At the r2SCAN+U+rVV10 level, BaTmCo4O7 [P1] shows a modulus of rigidity (G) of 38 GPa and an E-modulus of 104 GPa.
At the r2SCAN level, SrCu2O3 [Cmmm] shows a modulus of rigidity (G) of 52 GPa and an E-modulus of 135 GPa.
According to r2SCAN+rVV10, Ag3SnTe3 [R-3] has a modulus of rigidity (G) of 8 GPa and an E-modulus of 19 GPa.
According to r2SCAN+rVV10, Sr3Al2Sn2 [Immm] has a modulus of rigidity (G) of 29 GPa and an E-modulus of 70 GPa.